Simulation summary

CCSD(T)//PBE0-D3(BJ) predicts that the gas-phase reaction Mo(NMe2)4 + NH3 → Mo(NH2)(NMe2)3 + HNMe2 (remark: not checked against measurements; the barrier from the reactants' complex may be much higher) has a HTS − ΣH(separated reactants) at 298 K, one step of 44.8 kJ/mol.
CCSD(T)//ωB97X-D3(BJ) gives the gas-phase bond fission of MgFCl yielding MgCl + F (remark: not checked against measurements) a BDE(0 K) of 6.05 eV.
a collision-limit estimate on PBE0-D3(BJ) predicts that the gas-phase reaction Zn(iPr)2 → Zn(iPr) + iPr (remark: not checked against measurements) has an upper limit of log10 k∞ (k∞ in s⁻¹) at 200 °C of -5.6, an upper limit of log10 k∞ (k∞ in s⁻¹) at 300 °C of -1.2 and an upper limit of log10 k∞ (k∞ in s⁻¹) at 400 °C of 2.0.
RPBE ΔSCF on r2SCAN+rVV10 geometries predicts that an N atom (bonded to H and 2 Si) of intact adsorbed SiMe3(NHSiMe3) on bare C54-TiSi2(001) (coverage 0.64 per nm²) (remark: not checked against measurements; the thin slab distorts; the surface is metastable, as it has a lower form; a bond of the surface opens; the hole is probably overscreened in this small cell) has a core-level N 1s binding-energy shift (relative to N bonded to H and 2 Si in gaseous SiMe3(NHSiMe3), after adding the adsorbate-free surface's work function) of -0.60 eV.